First-principles data

| formula | symmetry | case | functional | remark | result |
|---|---|---|---|---|---|
| monoclinic P21/c HfO2 with 6.25% cation-site Sm doping and 1.56% of O sites vacant for charge compensation | - | 0 GPa, Hf30Sm2O63 quasirandom supercell, single configuration | r²SCAN+rVV10 | - | mean static permittivity (at fixed strain) 17.3; lowest principal static permittivity (at fixed strain) 14.5; middle principal static permittivity (at fixed strain) 17.8; highest principal static permittivity (at fixed strain) 19.4 |
| C diffusion from a deeper to a shallower site at Al/Sc-terminated Al3Sc(111) | - | θ_C = 1.1 nm⁻², IS: lowest subsurface minimum at depth ≤ 2.15 Å, FS: lowest on-surface minimum | r²SCAN+rVV10 on rescaled rev-vdW-DF2 geometries | not checked against measurements | overall barrier (without zero-point energy) 1.29 eV |
| InGaZnO4 | P2/m | P on O's site, Ga and Zn ordered in rows, charge +2, spin 1/2, on the O site with 2 Ga and 2 Zn at a mean 2.03 Å, about C1 symmetry, nucleus: O with 2 Ga at 1.94 to 1.96 Å and 2 Zn at 1.99 to 2.07 Å, 3.26 Å from the atom with the most spin | HSE | this charge is never the stable one | principal ¹⁷O hyperfine value (smallest in size) -14.6 MHz; principal ¹⁷O hyperfine value (middle in size) -14.6 MHz; principal ¹⁷O hyperfine value (largest in size) -38.5 MHz; core-polarization part of the isotropic ¹⁷O hyperfine coupling 6.50 MHz |
| the reaction cyclo[C(CHC)CCHCHCH]* → CCHCHCHCCHC* on Rh(211) | - | - | harmonic transition-state theory on optB88-vdW//rev-vdW-DF2 | the same calculation in rev-vdW-DF2 missed its lab check on barriers | log10 of the forward rate constant in s⁻¹ (200 °C) 3.5; log10 of the forward rate constant in s⁻¹ (300 °C) 5.2; log10 of the forward rate constant in s⁻¹ (400 °C) 6.5; log10 of the backward rate constant in s⁻¹ (300 °C) 2.9 |
| Ta_6 cluster on graphene | - | unreacted with the surface | r²SCAN+rVV10 | this method missed its lab check | energy of the heaped or upright form less the flat-lying form -3.07 eV |
| polar Pca2₁ ZrO2 containing In on 12.5% of cation sites together with compensating O-site vacancies on 3.12% of O sites | - | unstressed, one Zr28In4O62 special quasi-random structure, single-domain, long axis labelled 1, positive 3 along the polarization relative to the fluorite parent phase | r²SCAN | not checked against measurements | elastic constant C11 305 GPa; elastic constant C22 359 GPa; elastic constant C33 354 GPa; elastic constant C23 124 GPa; elastic constant C13 92 GPa; elastic constant C12 124 GPa |
| a-InGaZnO (In:Ga:Zn = 3:1:1) | - | In atom (neighbours O at 2.07, 2.10, 2.10, 2.14 and 2.43 Å; nearest metal Ga at 3.38 Å; 2.8 Å from the defect) at interstitial H (charge +1; as a hydroxyl; nearest metals In at 2.5 Å, In at 2.8 Å, In at 2.9 Å, In at 3.1 Å and In at 3.1 Å) | r²SCAN | such values missed their lab check, which had only other elements; a learned potential made the glass | quadrupole coupling C_Q of ¹¹⁵In 176 MHz; field-gradient asymmetry η 0.70 |
| 3-atom aluminum cluster on the (0001) surface of ruthenium | - | lowest-energy geometry found, no chemical reaction with the support | RPBE | the same calculation in r2SCAN+rVV10 missed its lab check | binding energy per atom against isolated adatoms (positive if bound) 0.16 eV; energy to detach one atom as an isolated adatom 0.48 eV; energy per atom relative to the bulk metal -0.74 eV; binding energy per atom against free atoms (positive if bound) 3.90 eV |
| bare TiN(100) | - | reaction [C6H13S]* + MoCl5 → Cl* + [C6H13S]MoCl4 at a full inhibitor layer of hexanethiol (bound by HexSH → C6H13S* + ½ H2; 5.6 per nm²), 1.78 nm² cell | optB88-vdW//r²SCAN+rVV10 | not checked against measurements; a higher saddle may lie on the way; from a constrained structure, not a true saddle; the adsorbed precursor is ionized, so this holds only at about one per cell | activation barrier (from the adsorbed state) 2.68 eV |
| bare AlN(10-10) | - | surface Al atom (bonded to 3 N, and to C of the adsorbate; 0.1 Å above the adsorbate-free surface's top heavy atom) beside intact adsorbed AlMe3, coverage 1.08 per nm² | PBEsol ΔSCF on r²SCAN+rVV10 geometries | its lab check passed, but had no case like this; at best metastable, as a reacted form is lower | core-level Al 2p3/2 binding-energy shift (relative to the substrate's own line) 0.51 eV |
| a-InGaZnO (In:Ga:Zn = 2:1:2) | - | In atom (bonded to 5 O; to 6 O without the defect; 2.37 Å from the defect) at an O vacancy (charge +2; the missing O was bonded to 2 In, 1 Ga and 1 Zn; nearest metals Zn at 2.0 Å, Ga at 2.4 Å, In at 2.4 Å, In at 2.4 Å and Zn at 3.2 Å) | HSE06 on r²SCAN geometries | such values missed their lab check, which had only other elements; a learned potential made the glass; includes a lasting rearrangement of the glass | quadrupole coupling C_Q of ¹¹⁵In -287 MHz |
| Pca2_1 ZrO2:(Gd,Ti) with 6.25% Gd and 3.12% Ti on the cation sublattice and 1.56% charge-compensating V_O on the O sublattice | - | 0 GPa, Zr29Gd2TiO63 quasirandom supercell, single configuration | r²SCAN+rVV10 | - | mean Bader charge of Gd 2.21 e; mean Bader charge of Zr 2.69 e; mean Bader charge of Ti 2.32 e; mean Bader charge of O -1.34 e |
| aminated monoclinic HfO2(001), with 3.8 bridging NH2 and 3.8 bridging OH per nm² | - | etch step *Hf + *OH + HI(g) → *Hf-I + H2O(g) (HI turning OH into H2O), 1.06 nm² cell | rev-vdW-DF2//r²SCAN+rVV10 | not checked against measurements; other bonds change too; the surface is metastable, as it has a lower form | reaction energy (from the separated reactants to the separated products) 0.86 eV; reaction energy (from the separated reactants to the adsorbed products, before desorption) -1.24 eV; desorption energy of the gaseous product 2.09 eV |
| the gas-phase dissociation CrO2Me2 → CrO2Me + CH3 | - | - | PBE0-D3(BJ)//ωB97X-D3(BJ) | not checked against measurements; the double hybrid and the other functionals disagree | bond dissociation energy at 0 K 2.23 eV |
| the gas-phase ligand exchange SiH2I2 + SiH2Cl2 → SiHClI2 + SiH3Cl | - | - | ωB97M-V//ωB97X-D3(BJ) | not checked against measurements | activation enthalpy at 298 K (from separated reactants, singlet path) 170.8 kJ/mol |
| orthorhombic ordered Hf0.5Zr0.5O2 | #65 | zirconium-site zinc (ZnZr) | r²SCAN with HSE06 band edges | - | highest stable charge 3 e; lowest stable charge -2 e |
| OH-terminated α-cristobalite SiO2(101) with 4.9 single Si-OH groups per nm² | - | band of the O-H stretch of hydrogen-bonded OH bonded to Si (one mode per cell) at the reacting site after the step Hf-O-H* + SiH3(NiPr2) → Hf-O-SiH3* + HNiPr2 (earlier: HfCl4 binds at O-H and loses Cl as HCl, then H2O replaces the grafted group's Cl with OH, releasing HCl (three times)), computational cell 1.6 nm² in area | r²SCAN+rVV10 | such values missed their lab check in r2SCAN+rVV10; the product may have lower forms | harmonic wavenumber 3403 cm-1; harmonic wavenumber with D in place of H 2486 cm-1 |
| gas-phase cleavage of the parent ion SI2⁺ into the fragment ion SI⁺ and atomic I | - | - | ωB97M-V//ωB97X-D3(BJ) | not checked against measurements | dissociation energy at 0 K 1.83 eV |
| gas-phase dissociation Ir(NMe2)3 → Ir(NMe2)2 + NMe2 | - | - | PBE0-D3(BJ)//ωB97X-D3(BJ) | not checked against measurements | bond dissociation energy at 0 K 2.95 eV |
| H-terminated 4H-SiC(000-1) with bilayer steps | - | reaction SiH2Cl2(g) + H* → SiH2Cl* + HCl(g) (exchange with a surface group; the two bonds swap partners) at a surface Si atom at a step's edge, slab model with a 2.62 nm² lateral cell | ωB97M-V//r²SCAN+rVV10 with a CCSD(T) cluster correction | not checked against measurements | adsorption energy before reaction (negative if bound) -0.44 eV; reaction energy (from the separated reactants to the separated products) 0.85 eV; reaction energy (from the separated reactants to the adsorbed products, before desorption) 0.64 eV; desorption energy of the gaseous product 0.21 eV |
| c-Si | - | nitrogen–gold defect pair (NSi–AuSi), 0 charge state, spin-1, near-C_3v symmetry | r²SCAN on HSE06 geometries | the ground state is unsure | net spin on all the Au atoms 0.37 electrons; net spin on all the N atoms 0.01 electrons; net spin on all the Si atoms 1.61 electrons |
| the gas-phase dissociative ionization e⁻ + AlFCl2 → AlCl2 + F⁺ + 2 e⁻ | - | - | CCSD(T)//ωB97X-D3(BJ) | not checked against measurements | thermochemical threshold energy at 0 K 23.99 eV |
| amorphous Si3N4 with 4.3×10¹⁴ cm⁻² NH2 and 4.3×10¹⁴ cm⁻² NH | - | reaction Mo(CO)6 → Mo(CO)5* + CO, 1.16 nm² of surface per supercell | rev-vdW-DF2//r²SCAN+rVV10 | r2SCAN+rVV10 missed its lab check on barriers; its edge-sharing tetrahedra may be unusually reactive; one patch of a glass that a learned potential made; the slab has a lower form | activation barrier (from the adsorbed state) 1.07 eV; transition-state energy (relative to the separated reactants) 0.66 eV |
| SnCl3I⁻(g) → SnCl2I⁻(g) + Cl(g) | - | - | ωB97M-V//ωB97X-D3(BJ) | not checked against measurements | dissociation energy at 0 K 2.09 eV |